{"formula": "the Σ11 (332)[1-10] symmetric tilt grain boundary in rock-salt HfN", "xc": "r²SCAN", "remark": "may depend on the cell's size", "radius of the largest sphere that contains no nucleus [Å]": 2.31}
{"formula": "HfZrO4", "sg": "Pc", "case": "F on O's site next to N on O's site, polar orthorhombic phase, Hf and Zr in alternate (001) planes, charge -1, spin 1/2, on the O site with 1 Hf and 2 Zr at a mean 2.11 Å and the O site with 2 Hf and 2 Zr at a mean 2.19 Å, about C1 symmetry, nucleus: Hf with 7 O at 2.06 to 2.23 Å, 3.38 Å from the atom with the most spin", "xc": "DD-PBE0 on HSE06 geometries", "∫(ρ↑ − ρ↓) dV over the atom's Voronoi cell [electrons]": 0.020}